Computed values

- α-cristobalite SiO2(101) with 4.9 NH2 per nm², band of the C-C stretch of CH3 bonded to C (mixed with the N-C stretch of CH2 bonded to C and N; the lower in wavenumber of 2 such; 2 modes per cell) at the reacting site after the step N-H* + Hf(NEtMe)4 → N-Hf(NEtMe)3* + HNEtMe, 1.6 nm² cell: r2SCAN+rVV10 (remark: not checked against measurements; one of several forms of this termination; the product may have lower forms) infrared intensity per cell for polarization perpendicular to the surface 10 km/mol